Simulation summary

DFT-r2SCAN predicts that RbCuHfSeS2 (Cmcm) has an E_form of -1.41 eV per atom.

DFT-HSE06 gives In2O3 (indium sesquioxide) (#12) a computed VBM–CBM gap of 2.56 eV. Experimentally, In2O3 (Ia-3) has an optical gap of 3.7 eV.

DFT-r2SCAN gives Ni26Pt4Au2GaGe30B (#6) a theoretical density of 9.28 g/cm3, a cohesion energy of 4.56 eV per atom and an electronic DOS g(E_F) of 0.275 per eV per atom.

DFT-r2SCAN predicts that Ge2Sb (#12) has an E_form of 0.06 eV per atom.

DFT-r2SCAN predicts that KIrPtSi2 (#119) has an E_form of -0.56 eV per atom.

DFT-HSE06 gives NiO (nickel monoxide) (#186) a computed VBM–CBM gap of 2.51 eV. As measured, NiO (rock salt, Fm-3m) has a band gap of 3.7 eV.

DFT-r2SCAN predicts that the (111) surface of ZrNbN2 (P4/nmm) has an E_vac − E_F of 2.43 eV.

DFT-r2SCAN gives LiSc3Pd2 (#227) a magnetic moment of 0.00 Bohr magnetons per atom.

DFT-r2SCAN predicts that SrLaAlO4 (LSAO) (#107) has an E_form of -3.44 eV per atom.

DD-r2SCANH with spin-orbit coupling gives CuBeAlSiPN5 (#20) a DD-r²SCANH E_g(min. direct) − E_g(fundamental) of 0.31 eV.

r2SCAN+rVV10 predicts that Cu(N2)(PF6) (#198) has a volume of 15.5 A^3/atom.

r2SCAN+rVV10 predicts that Rb4PbSnGe2 (I-4) has an E_form of -0.32 eV per atom.

DFT-r2SCAN predicts that Hf2Ti10Mo4N15 (I4/mmm) has a bulk modulus B_0 of 301 GPa.

r2SCAN+rVV10 predicts that MgUO2Cl4 (#12) has a bulk modulus B_0 of 27 GPa.

HISS predicts that B2C3N6 (#167) has a computed HISS band gap of 4.07 eV and a computed E_g^dir − E_g (HISS) of 0.07 eV.

DFT-r2SCAN predicts that YBe2 (#227) has a shear modulus μ of 60 GPa and a modulus of elasticity in tension of 143 GPa.